[LDA] ordered W0.5Mo0.5SeTe [No. 187], (0001) plane strained biaxially by +2.4%: lowest optical-branch frequency at the BZ center (negative for an imaginary mode) = 29.09 1/cm
[GFN1-xTB (tight binding)] C3Ge5 [No. 215], uniaxial strain ε = +2% along [001]: lowest optical-branch frequency at the BZ center (negative for an imaginary mode) = 113.5 1/cm
[PBE] hieratite (F6K2Si): lowest optical-branch frequency at the BZ center (negative for an imaginary mode) = 26.22 1/cm, mean electronic dielectric constant ε∞ = 1.853, long-wavelength index of refraction (isotropic average) = 1.361, birefringence (ne − no) = 0.000 [experimental value: refractive index 1.3391 (I1_1 type, at 589 nm)]
[PBE] CuO [No. 131]: lowest optical-branch frequency at the BZ center (negative for an imaginary mode) = 172.6 1/cm
[rVV10] Ge3Si [P-4m2], -1% biaxial strain in the (100) plane: lowest optical-branch frequency at the BZ center (negative for an imaginary mode) = 82.13 1/cm
[PET-OMat-S (machine-learned potential)] NiPdRuSi6 [No. 44]: lowest optical-branch frequency at the BZ center (negative for an imaginary mode) = 79.43 1/cm
[PBEsol] zinc-blende AlAs [F-43m], +0.75% uniaxial strain along [111]: lowest optical-branch frequency at the BZ center (negative for an imaginary mode) = 350.4 1/cm
[PET-OMat-S (machine-learned potential)] TiTaO4 [Pnc2]: lowest optical-branch frequency at the BZ center (negative for an imaginary mode) = 58.72 1/cm
[GFN1-xTB (tight binding)] ordered Sn0.375Si0.125Ge0.5 [No. 156], (11-20) plane strained biaxially by -1%: lowest optical-branch frequency at the BZ center (negative for an imaginary mode) = 17.22 1/cm
[PET-OMat-S (machine-learned potential)] C4Hf3Nb [No. 221]: lowest optical-branch frequency at the BZ center (negative for an imaginary mode) = 154.6 1/cm
[r2SCAN] GaLu5N8Y2 [No. 123]: lowest optical-branch frequency at the BZ center (negative for an imaginary mode) = -222.1 1/cm
[PW91] Au4FN [No. 215], external pressure of 10 GPa: lowest optical-branch frequency at the BZ center (negative for an imaginary mode) = 35.57 1/cm
[MACE-MPA-0 (machine-learned potential)] O8PbSiSn2 [No. 119]: lowest optical-branch frequency at the BZ center (negative for an imaginary mode) = -100.6 1/cm
[PET-OMat-S (machine-learned potential)] AlBiGaSb [No. 156], (0001) plane strained biaxially by -1.5%: lowest optical-branch frequency at the BZ center (negative for an imaginary mode) = 34.48 1/cm
[SevenNet-0 (machine-learned potential)] ordered Mg0.5Zn0.5Br2 [No. 65]: lowest optical-branch frequency at the BZ center (negative for an imaginary mode) = -78.40 1/cm
[PET-MAD-S 1.6 (machine-learned potential)] alpha-B3BiO6, (100) plane strained biaxially by +1.5% (remark: doubtful: it relaxed to a cell whose proportions differ from the given one's by over 8%): lowest optical-branch frequency at the BZ center (negative for an imaginary mode) = 131.2 1/cm